the gas-phase dissociative electron attachment e⁻ + GaCl → Ga⁻ + Cl by r2SCAN-D4//ωB97X-D3(BJ) (remark: not checked against measurements; an atom's spin-orbit lowering may be too small) -> thermochemical threshold at 0 K 4.38 eV
the reaction SiI3CH3* → CH3* + SiI3* on Si-terminated TiSi(210) (axes b < c < a) by harmonic transition-state theory on RPBE//rev-vdW-DF2 (remark: only an estimate, as no saddle converged; further bonds break past the saddle) -> log10 of the reactive sticking coefficient at 300 °C -14.4
N(CH3)3/γ-TiAl(110) (Al-terminated) by optB88-vdW//rev-vdW-DF2 (remark: the same calculation in rev-vdW-DF2 missed its lab check on binding energies) -> Gibbs adsorption energy within the harmonic approximation at 200 °C and 10 Pa 0.16 eV, Gibbs adsorption energy within the harmonic approximation at 300 °C and 10 Pa 0.41 eV, Gibbs adsorption energy within the harmonic approximation at 400 °C and 10 Pa 0.66 eV
neutral Kr atom interacting with a neutral W atom in vacuum, lowest state found, head-on (180° c.m. scattering), c.m. energies by scalar-relativistic LDA (remark: not checked against measurements) -> r_min at 300 eV 0.929 Å, r_min at 1000 eV 0.685 Å, r_min at 3000 eV 0.506 Å